Simulation summary

Calculations on Ti6Nb2Se (space group P-62m) with r²SCAN yield a density ρ of 5.91 g/cm³, a decomposition energy ΔEd (compound minus competing phases) of 152 meV per atom, an atomization energy per atom of 4.99 eV per atom and a N(EF) of 1.04 per eV per atom.
Calculations on LuCuTe2 (space group P3m1) with r2SCAN+D4 yield a density ρ of 7.59 g/cm³ and a decomposition energy ΔEd (compound minus competing phases) of 41 meV per atom.
Calculations on pyrochlore AgSbO3 with r2SCAN+rVV10 yield a density ρ of 6.85 g/cm³, a decomposition energy ΔEd (compound minus competing phases) of -49 meV per atom and an atomization energy per atom of 4.10 eV per atom.
With r2SCAN+rVV10, we obtain for CsAgBr3 (space group I4/mmm) a density ρ of 5.13 g/cm³, an atomization energy per atom of 2.78 eV per atom and a N(EF) of 0.216 per eV per atom.
Calculations on CoTiO3 (space group R3c) with r²SCAN yield a density ρ of 5.05 g/cm³, a decomposition energy ΔEd (compound minus competing phases) of 23 meV per atom and an atomization energy per atom of 6.04 eV per atom. In the lab, CoTiO3 (ilmenite type, R-3) shows a density of 4.986 g/cm³ (298 K, X-ray diffraction).
Calculations on Zn2SnS4 (space group I-42m) with r2SCAN+rVV10 yield a density ρ of 4.07 g/cm³, a decomposition energy ΔEd (compound minus competing phases) of 49 meV per atom and an atomization energy per atom of 3.46 eV per atom.
Calculations on La2BiO2 (space group I4/mmm) with r²SCAN yield a density ρ of 7.27 g/cm³, a decomposition energy ΔEd (compound minus competing phases) of -101 meV per atom, an atomization energy per atom of 6.09 eV per atom and a N(EF) of 0.15 per eV per atom.
Calculations on VBe2 (space group Fd-3m) with r²SCAN yield a density ρ of 3.97 g/cm³, an atomization energy per atom of 4.33 eV per atom and a N(EF) of 0.41 per eV per atom. In the lab, VBe2 (P63/mmc) shows a density of 3.8 g/cm³ (specific gravity).
With r²SCAN, we obtain for Ba2HfSnO6 (space group R-3m) a density ρ of 7.74 g/cm³, a decomposition energy ΔEd (compound minus competing phases) of 8 meV per atom and an atomization energy per atom of 6.14 eV per atom.
With r2SCAN+rVV10, we obtain for RbLuSeBr2 (space group Pnma) a density ρ of 5.24 g/cm³ and an atomization energy per atom of 4.15 eV per atom.
With r2SCAN+rVV10, we obtain for KV2F6 (space group Ima2) a density ρ of 3.04 g/cm³, a decomposition energy ΔEd (compound minus competing phases) of -4 meV per atom, an atomization energy per atom of 5.01 eV per atom and a N(EF) of 0.20 per eV per atom.
Calculations on Ca3ScBN4 (space group C2/m) with r²SCAN yield a density ρ of 3.08 g/cm³, a decomposition energy ΔEd (compound minus competing phases) of 43 meV per atom and an atomization energy per atom of 5.39 eV per atom.
With r2SCAN+U, we obtain for Pb2CoTeO6 (space group P21/c) a density ρ of 8.95 g/cm³ and a decomposition energy ΔEd (compound minus competing phases) of 27 meV per atom. Measurements on Pb2CoTeO6 (cubic, Fm-3m) find a density of 8.994 g/cm³ (single crystal, X-ray density from cell).
With r²SCAN, we obtain for Ba3Co(CN)3 (space group P63/m) a density ρ of 4.43 g/cm³, a decomposition energy ΔEd (compound minus competing phases) of -145 meV per atom and an atomization energy per atom of 5.54 eV per atom.
With r²SCAN, we obtain for Mo2RuB2 (space group P4/mbm) a density ρ of 9.41 g/cm³, an atomization energy per atom of 6.29 eV per atom and a N(EF) of 0.72 per eV per atom.
With r²SCAN, we obtain for Sr3Mg4Zn2N6 (space group P-3m1) a density ρ of 4.54 g/cm³, a decomposition energy ΔEd (compound minus competing phases) of 57 meV per atom and an atomization energy per atom of 3.65 eV per atom.
Calculations on LiMg2Ga (space group Fm-3m) with GGA-PBE yield a density ρ of 2.79 g/cm³, a decomposition energy ΔEd (compound minus competing phases) of -2 meV per atom, an atomization energy per atom of 1.99 eV per atom and a N(EF) of 0.28 per eV per atom.
Calculations on Re2NiRu (space group Cmcm) with r²SCAN yield a density ρ of 16.66 g/cm³, a decomposition energy ΔEd (compound minus competing phases) of 18 meV per atom, an atomization energy per atom of 6.59 eV per atom and a N(EF) of 0.63 per eV per atom.
Calculations on RbCaSb (space group P4/nmm) with GGA-PBE yield a density ρ of 3.29 g/cm³, a decomposition energy ΔEd (compound minus competing phases) of -97 meV per atom and an atomization energy per atom of 2.61 eV per atom.
Calculations on Ba3Tm2O6 (space group R3) with r²SCAN yield a density ρ of 7.07 g/cm³.
Calculations on Ni2Si3 (space group P-3m1) with LDA yield a density ρ of 5.51 g/cm³ and a N(EF) of 0.46 per eV per atom.
With r2SCAN+rVV10, we obtain for BaCu2S2 (space group C2/m) a density ρ of 4.33 g/cm³, a decomposition energy ΔEd (compound minus competing phases) of 70 meV per atom and an atomization energy per atom of 4.40 eV per atom.
Calculations on Mn2NbSn (space group F-43m) with r²SCAN yield a density ρ of 7.68 g/cm³, a decomposition energy ΔEd (compound minus competing phases) of 141 meV per atom, an atomization energy per atom of 4.01 eV per atom and a N(EF) of 0.56 per eV per atom.
Calculations on Cs2AgAsI6 (space group P-3m1) with r2SCAN+rVV10 yield a density ρ of 5.02 g/cm³, a decomposition energy ΔEd (compound minus competing phases) of 22 meV per atom and an atomization energy per atom of 2.53 eV per atom.
With r2SCAN+rVV10, we obtain for Y8P3I8 (space group P-3m1) a density ρ of 5.02 g/cm³, a decomposition energy ΔEd (compound minus competing phases) of 9 meV per atom, an atomization energy per atom of 4.63 eV per atom and a N(EF) of 0.33 per eV per atom.
With GGA-PBE, we obtain for RuOCl2 (space group Immm) a density ρ of 3.55 g/cm³, a decomposition energy ΔEd (compound minus competing phases) of -64 meV per atom, an atomization energy per atom of 3.97 eV per atom and a N(EF) of 0.25 per eV per atom.
With r2SCAN+rVV10, we obtain for NaNi4Sn2 (space group I4/mcm) a density ρ of 7.42 g/cm³, a decomposition energy ΔEd (compound minus competing phases) of 69 meV per atom, an atomization energy per atom of 4.08 eV per atom and a N(EF) of 0.56 per eV per atom.
Calculations on MgBe2F6 (space group C2) with GGA-PBE yield a density ρ of 2.01 g/cm³, a decomposition energy ΔEd (compound minus competing phases) of 33 meV per atom and an atomization energy per atom of 5.08 eV per atom.
Calculations on MnFeGe (space group P-3m1) with r2SCAN+rVV10 yield a density ρ of 7.88 g/cm³, a decomposition energy ΔEd (compound minus competing phases) of 95 meV per atom, an atomization energy per atom of 4.23 eV per atom and a N(EF) of 0.60 per eV per atom.
With r2SCAN+rVV10, we obtain for UMnC2 (space group Pnma) a density ρ of 11.31 g/cm³, a decomposition energy ΔEd (compound minus competing phases) of 39 meV per atom, an atomization energy per atom of 6.41 eV per atom and a N(EF) of 0.66 per eV per atom.
Calculations on Ba2ZnReO6 (space group Fm-3m) with r²SCAN yield a density ρ of 7.77 g/cm³, a decomposition energy ΔEd (compound minus competing phases) of -5 meV per atom and an atomization energy per atom of 5.41 eV per atom.
With r2SCAN+rVV10, we obtain for Ge2As2Te5 (space group P-3m1) a density ρ of 6.31 g/cm³ and an atomization energy per atom of 2.98 eV per atom. In the lab, it shows a density of 6.3 g/cm³ (trigonal, X-ray density).